DFT results

- H at the Σ5 (210)[001] symmetric tilt grain boundary of Ir (fcc), at interstitial sites, 6.05 atoms nm⁻² of solute: LAK + Landauer transport (remark: the same calculation in r2SCAN missed its lab check on pure metals' clean boundaries) excess specific resistance relative to the clean boundary -0.024 fΩ m², ASR (area-specific resistance) 0.463 fΩ m², mean electron reflection probability 48.3 %, G/A (Landauer) 1.045 ×10¹⁵ S/m²
- reaction C2H6* → C2H5* + H* on Si-terminated ZrSi2(021) (axes c < a < b): harmonic transition-state theory on RPBE//rev-vdW-DF2 (remark: the barrier may be too low, as DFT didn't follow the whole path) log10 kb (s⁻¹ per site, unit coverages) at 300 °C -3.5, common logarithm of the reaction probability per molecule striking the surface from the gas at 300 °C -16.6
- Si(111) with a full monolayer of H in on-top sites, band of the Si-H stretch of SiH bonded to three Si (4 modes per cell) at the reacting site before the step Si-H* + MoO2Cl2 → Si-MoO2Cl* + HCl, in-plane cell area of 1.2 nm²: r²SCAN+rVV10 intensity-weighted band center in the harmonic approximation 2150 cm^-1, Morse-corrected vibrational frequency 2068 cm^-1, harmonic frequency of the deuterated isotopologue (D replacing H) 1546 cm^-1
- an isolated pair of neutral Ru and Cs atoms, lowest electronic state found, relative to the separate atoms: scalar-relativistic Hartree-Fock (remark: not checked against measurements) interaction energy ΔE_int at 0.8 Å 681.2 eV, interaction energy ΔE_int at 0.9 Å 436.1 eV, interaction energy ΔE_int at 1 Å 284.1 eV, interaction energy ΔE_int at 1.1 Å 183.9 eV, interaction energy ΔE_int at 1.2 Å 120.3 eV, interaction energy ΔE_int at 1.3 Å 79.63 eV
- transition state in the aqueous cleavage of the Hf-N bond of Hf(OH)3-NH2 (a cluster model of the oxidised surface of a nitride of Hf) by acid hydrolysis with H3O⁺, 3 further explicit waters, etchant at 1 mol/L, hydrolysis; at this point: Hf-N breaks: ωB97M-V/SMD//B3LYP-D4 Wiberg index of the scissile Hf–N bond to the leaving group 0.08, IAO-derived charge of the hafnium center 1.78 e, intrinsic atomic orbital (IAO) charge of the departing nitrogen -0.84 e
- SiGe (F-43m) with Bi on 3.12% of the Si sites (7.3×10²⁰ cm⁻³), ordered alloy, periodic array of neutral dopants, at the undoped r2SCAN lattice, no spin-orbit coupling: HSE06 on r²SCAN geometries (remark: not checked against measurements; the Fermi level is uncertain) εF − εc 0.218 eV
- interstitial O₂ in low-density a-InGaZnO₄ (5.53 g/cm³), void-adjacent site where it sits as triplet O₂ in charge state 0, one O not bonded to any metal, the other bonded to Zn at 2.28 Å: HSE06 (relaxed in HSE06) (remark: a learned potential made the glass; not checked against measurements, and a related check on crystals missed; one site in one model) effective correlation energy U_eff 0.64 eV
- vacuum-separated HfO₂ (011) slab containing 8 cation planes and constructed from the non-centrosymmetric orthorhombic structure (space group Pca2_1), c as the polar axis, uptake of 1 NH₃ per surface in a 37 Å² cell: r²SCAN+rVV10 (remark: not checked against measurements; it may have no barrier to the lower form; sensitive to the arrangement of H; only metastable; the k-mesh can miss a band edge) electron affinity of the P+ face measured from the bulk EC 0.45 eV, electron affinity of the P− face measured from the bulk EC 2.86 eV
- gas-phase conversion of IrF₆ to IrF₅I via protonolysis by HI with release of HF: transition-state theory with Eckart tunneling on ωB97M-V//ωB97X-D3(BJ) (remark: this method missed its lab check on rates; overstated, as the saddle lies below the reactants; strong spin-orbit coupling is left out) log10 of the bimolecular rate constant in cm³/(molecule·s) at 100 °C (high-pressure limit) -11.6, log10 of the bimolecular rate constant in cm³/(molecule·s) at 200 °C (high-pressure limit) -11.5, log10 of the bimolecular rate constant in cm³/(molecule·s) at 300 °C (high-pressure limit) -11.5, log10 of the bimolecular rate constant in cm³/(molecule·s) at 400 °C (high-pressure limit) -11.4
- H interstitial in amorphous In-Ga-Zn-O (In:Ga:Zn = 10:1:1), q = +1, hydroxyl site: O coordinated by Zn (2.00 Å), In (2.24 Å), In (2.32 Å), next O 1.79 Å away from H: r2SCAN meta-GGA (remark: a learned potential made the glass; this method's wavenumbers just missed their lab check) ω(O-H), harmonic stretch 3203 cm^-1, bond length d(O-H) 0.990 Å, QTAIM charge of H 0.62 e
- CH₃NCHC(CH₂)OH/δ-Ni₂Si(100) (Ni-terminated, axes b < a < c): RPBE//rev-vdW-DF2 (remark: the same calculation in rev-vdW-DF2 missed its lab check) adsorption energy E_ads (negative = bound) -0.78 eV, formation energy referenced to gas-phase CH₄, H₂O, NH₃ and H₂ 5.69 eV
- gaseous Mo(iPr)Cl5, name: pentachloro(isopropyl)molybdenum: ωB97M-V//ωB97X-D3(BJ) (remark: not checked against measurements) ionisation energy (vertical) 9.60 eV, IE_ad (rearranged cation structure) 6.57 eV, vertical EA 3.94 eV, adiabatic electron affinity EA_ad 4.24 eV